bare β-Si3N4(0001), C atom (bonded to H and 2 C, and to Si of the surface) of intact adsorbed hexafluoroacetylacetone (enol), coverage 0.67 per nm² / PBEsol ΔSCF on r²SCAN+rVV10 geometries (remark: not checked against measurements; the surface is metastable, as it has a lower form; at best metastable, as a reacted form is lower) / core-level C 1s binding-energy shift (relative to C bonded to H and 2 C in gaseous Hhfac): -0.93 eV
F-terminated amorphous SiO2 (4.1 F nm⁻²), C atom (in C8H24MoN4; bonded to 3 H and N; one of 8 alike) of reacted Mo(NMe2)4 (inserted into a surface Si-O bond), coverage 0.69 per nm² / PBEsol ΔSCF on r²SCAN+rVV10 geometries (remark: not checked against measurements; one small patch, and a learned potential made the glass; the surface is metastable, as it has a lower form; other products may be lower) / core-level C 1s binding-energy shift (relative to C bonded to 3 H and N in gaseous Mo(NMe2)4): 0.03 eV